According to r2SCAN+rVV10, Pca2₁ HfO2 with 12.5% Ce on the cation sites ((001) film at +2% biaxial strain, one quasi-random Hf28Ce4O64 cell, uniform polarization reversal with the polar and spacer layers swapping roles) (remark: this method missed its lab check; the path passes a structure below both polar states; real films switch at far lower fields) has an intrinsic coercive field from the maximum slope of the switching path, forward of 15.2 MV/cm and an intrinsic switching field from the maximum slope of the energy path, backward of 16.5 MV/cm.

At the r²SCAN level, an O atom (bonded to 1 In and 3 Zn; 2.76 Å from the defect) at an O vacancy holding two H (charge 0; as two H on metals; the missing O was bonded to 2 In and 2 Zn; nearest metals Zn at 1.9 Å, In at 2.4 Å, Zn at 2.6 Å, In at 2.8 Å and Zn at 3.0 Å) in amorphous InZnO_x (In/Zn = 1/2) (remark: not checked against measurements; a learned potential made the glass; with the core hole its sign may differ) shows an O 1s binding energy shift in the initial-state approximation, relative to the O mean in the pristine film of 0.07 eV and a change in the atom's initial-state O 1s binding energy on introducing the defect of 0.01 eV.

According to r²SCAN, Ge migration by the vacancy mechanism in Ti3SiC2 (P63/mmc) (on Si's site, paired with a vacancy of Si) has a net atomic charge of Ge from Bader analysis, lowest-energy state of -1.03 e, a magnetic moment of Ge in the lowest-energy state of 0 Bohr magnetons, a relaxation volume Ω_rel of the lowest-energy state of 1.6 Å^3, a minimum Ge-Ti distance in the ground state of 2.68 Å and a minimum Ge-Si distance in the ground state of 3.09 Å.

According to LAK on r2SCAN geometries, a Ga atom (bonded to 4 O; 3.57 Å from the defect) at interstitial H (charge -1; as a hydroxyl; nearest metals Ga at 2.4 Å, Ga at 2.6 Å, Zn at 2.7 Å, Ga at 3.0 Å and Ga at 3.2 Å) in amorphous GaZnO_x (Ga/Zn = 5/1) (remark: such values missed their lab check; a learned potential made the glass; metals trap two of the electrons; includes a lasting rearrangement of the glass) has a ⁷¹Ga C_Q of -17.8 MHz.

According to r²SCAN, an O atom (bonded to 4 In; 2.84 Å from the defect) at an O vacancy holding two H (charge +2; as one H on metal and a hydroxyl; the missing O was bonded to 2 In and 1 Zn; nearest metals Zn at 1.8 Å, In at 2.2 Å, In at 2.5 Å, In at 3.4 Å and In at 3.4 Å) in amorphous InZnO_x (In/Zn = 5/1) (remark: such values missed their lab check; a learned potential made the glass) has a nuclear quadrupole coupling constant C_Q of ¹⁷O of 2.47 MHz and an EFG asymmetry parameter η of 0.71.

According to RPBE, an Os adatom on bare TiN(100) (remark: the same calculation in r2SCAN+rVV10 missed its lab check on metal adatoms; the program warned about an electronic state) has an adatom adsorption energy, E_ads = E(slab+atom) − E(slab) − E(atom) of -3.658 eV.

According to rev-vdW-DF2//r2SCAN+rVV10, the removal of one surface atom as NH3(g) on NH2/H-terminated GaN(10-10) (NH2 on every top Ga, H on every top N) with 8.1 HF nm⁻² adsorbed (0.99 nm² cell) (remark: not checked against measurements; an upper bound) has a removal energy at the easiest site found, with any ligands taken from the surface of 0.57 eV.

At the r²SCAN level, an interstitial Fe atom in orthorhombic rhodium silicide (Pnma) (remark: not checked against measurements) shows a solution energy of Fe relative to bulk Fe of 2.27 eV.